Simulation summary

Within HSE06 on r2SCAN geometries, a Ga atom (bonded to 5 O; 3.61 Å from the defect) at an O vacancy (charge 0; the missing O was bonded to 2 In and 1 Ga; nearest metals In at 1.8 Å, Ga at 1.8 Å, In at 2.5 Å, Ga at 3.6 Å and Ga at 3.6 Å) in a-InGaO (In:Ga = 1:2) (remark: such values missed their lab check; a learned potential made the glass) is found to have a quadrupole coupling C_Q of ⁷¹Ga of 6.3 MHz. Within HISS, interstitial H near the interface of GeO2 on Ge(111) (1.2 Å into the amorphous GeO2 from interface 1, bonded to 1 O at charge +1, bonded to 1 O at charge -1) (remark: one site in one model; the H stays a proton, with its electrons on the stack's own atoms; the same calculation in HSE06 missed its lab check) is found to have a transition level above valence band of Ge (+1/-1) of 0.79 eV. The recoil ejection of SiCl2 from the surface of reconstructed amorphous SiO2 with free OH, plus 4.1 HCl per nm² (kick along the outward normal to the group SiCl2 as a whole, which has 2 Si-O bonds to the surface and whose Si lies 1.29 Å below the highest atom, 1.45 nm² cell at 0 K) was studied in r2SCAN molecular dynamics (remark: not checked against measurements; a weaker kick already tears the group apart; a learned potential made the glass; the threshold for a recoil of one of its atoms alone could be quite different), where its threshold recoil energy equals 31.4 eV and its ratio of the threshold recoil energy to the frozen-atom removal energy equals 3.08. A surface Ru atom (bonded to 9 Ru, and to C of the adsorbate; 1.2 Å below the adsorbate-free surface's top heavy atom) beside reacted Hf(MeCp)2Me(OMe) (split into C13H17HfO (on O) and CH3 (on Ru)) on Ru(0001), with a quarter layer of O in hcp hollows (2×2) (coverage 0.57 per nm²) was studied in PBEsol ΔSCF on r2SCAN+rVV10 geometries (remark: its lab check passed, but had no case like this; other products may be lower), where its core-level Ru 3d5/2 binding energy (from the Fermi level, calibrated to one measured line) equals 279.67 eV and its core-level Ru 3d5/2 binding-energy shift (relative to the substrate's own line) equals -0.32 eV. cleavage of TiF4* into TiF3* + F* on an Al3Ti(110) slab terminated by Al and pre-covered by 5.7 C2H5 per nm² (1.4 nm² cell) was studied in harmonic transition-state theory on RPBE//rev-vdW-DF2 (remark: the barrier may be too high, as the path starts above the reactants' lowest state; the saddle has no imaginary mode on a rigid slab; the layer rearranges into a higher form than its reference, and a lower one may exist; any barrier to entering the layer is left out; may be too fast, as any rise to the separated fragments isn't counted), where its log10 of the reaction probability per collision from the gas (300 °C, if the layer doesn't block it) equals -24.9. Within HSE06 ΔSCF on r2SCAN geometries, a defect pair of Hf at the Al position and Zn at the Al position in alpha-Al2O3 (charge 0, atom: Hf with 6 O at 2.02 to 2.05 Å, part of the defect) (remark: such values missed their lab check, which had only other elements; the frozen core may make Hf's shifts 10 to 20% too large) is found to have a core-level Hf 4f binding-energy shift (relative to Hf on Al's site at charge +1) of -0.73 eV. the surface reaction SiH2Cl2_ad → SiH2Cl_ad + Cl_ad on Si-terminated Mo3Si(110) in the presence of 17.7 coadsorbed Mo per nm² (1.35 nm² cell) was studied in rev-vdW-DF2 (remark: this method missed its lab check on clean surfaces' barriers; a reactant or product has no intact minimum; it binds differently on the clean surface; further bonds break past the saddle), where its energy of the transition state less that on the clean surface, both relative to the gas equals 0.06 eV. perovskite SrTiO3 with 4 Ba for Sr in 8 formula units (one quasi-random cell, (111) film at -2% biaxial strain, space group C2/c, pseudocubic axes a ≤ b ≤ c) was studied in LDA (remark: not checked against measurements; for one orientation of the dopants; its symmetry isn't settled), where its lattice constant a equals 3.865 Å, its lattice constant b equals 3.865 Å, its lattice constant c equals 3.866 Å, its volume per formula unit equals 57.70 Å³, its mean bond angle at the anions that join octahedra equals 178.5 degrees and its largest deviation of a cell angle from 90° equals 1.2 degrees. Within PBE0-D3(BJ) on r2SCAN+rVV10 geometries, one Ne atom in LaAlO3 in the amorphous state (at one cell's lowest site, centred 2.56 Å from the nearest atom of the undisturbed glass, closest contact Ne to O 2.64 Å) (remark: not checked against measurements; a learned potential made the glass) is found to have a solution energy (from the free gas, negative if bound) of 0.44 eV. The etch step (*N)2(*NH)Si(OH) + HF(g) + NH3(g) → (*N)2SiF(OH)···*NH2 + NH3(g) (HF adding across the Si-N back bond (to *NH), with NH3 as the proton's relay) on β-Si3N4(0001) with a mixed termination of 6.0 OH nm⁻² and 6.0 NH nm⁻² (1.50 nm² cell) was studied in transition-state theory on r2SCAN+rVV10 (remark: this method missed its lab check on barriers; a higher saddle may lie on the way; a lower path may exist; a proton is already shared or passed in the adsorbed state; the products lie above the transition state; the saddle covers only a later part of the step; the surface is metastable, as it has a lower form), where its log10 of the rate constant of crossing the barrier in s⁻¹ (from the adsorbed state, 25 °C) equals -14.8, its log10 of the rate constant of crossing the barrier in s⁻¹ (from the adsorbed state, 250 °C) equals -2.8 and its log10 of the rate constant of crossing the barrier in s⁻¹ (from the adsorbed state, 600 °C) equals 3.6. Within r2SCAN + T-matrix, As at the O position in baddeleyite-type HfO2 (threefold O site, charge +1, As relaxed off the site, like an interstitial beside a vacancy) (remark: not checked against measurements; the defect's scattering is probably a little low; a charged defect's resonance can depend on the cell's size; the host's anharmonic force constants fit less well than usual) is found to have a lowest resonant phonon-scattering frequency (sharp or broad, from the scattering phase shifts) of 2.0 THz. the vapor-phase conversion of MoH(O)2I and SiH4 into MoH2(O)2 and SiH3I by exchange of ligands was studied in ωB97M-V//ωB97X-D3(BJ) (remark: not checked against measurements), where its activation enthalpy at 298 K (from separated reactants, singlet path) equals 80.8 kJ/mol. Within PBEsol on rescaled r2SCAN geometries, the substitutional-interstitial W-H pair (W on the Mo site) in Mo (#229) (108-site supercell, 5.30 Å apart, sharing no host neighbours, H beside 4 Mo) (remark: not checked against measurements) is found to have a binding energy (positive if they attract) of 0.001 eV. Y at the Ni position in NiSi2 (#225) was studied in RPBE on r2SCAN geometries (remark: not checked against measurements), where its solution energy (against bulk Y and bulk Ni) equals 4.13 eV. A surface Ga atom (bonded to 3 O, and to F of the adsorbate; 0.1 Å below the adsorbate-free surface's top heavy atom; Ga-O 1.76 to 1.87 Å, Ga-adsorbate F 1.97 Å) beside reacted HF (split into F (on Ga) and H (on O)) on bare (010) β-Ga2O3 (coverage 0.73 per nm²) was studied in PBEsol ΔSCF on r2SCAN+rVV10 geometries (remark: its lab check passed, but had no case like this; the surface is metastable, as it has a lower form; its calibration, in a metal, may not carry over; other products may be lower), where its core-level Ga 2p3/2 binding energy (from the vacuum level of the adsorbate-free surface, calibrated to one measured line) equals 1123.19 eV. Within harmonic transition-state theory on r2SCAN+rVV10//rev-vdW-DF2, the reaction Ni(Me-amd)2* → Ni(Me-amd)* + Me-amd* on Ni/Si-terminated NiSi(111) precovered with 7.8 Ni per nm² (1.54 nm² cell, Me-amd: N,N'-dimethylacetamidinate) (remark: the same calculation in rev-vdW-DF2 missed its lab check on clean surfaces' barriers; the surface itself rearranges; the saddle has no imaginary mode on a rigid slab; may be too fast, as any rise to the separated fragments isn't counted) is found to have a log10 of the forward rate constant in s⁻¹ (200 °C) of 7.5, a log10 of the forward rate constant in s⁻¹ (300 °C) of 8.3 and a log10 of the forward rate constant in s⁻¹ (400 °C) of 8.8.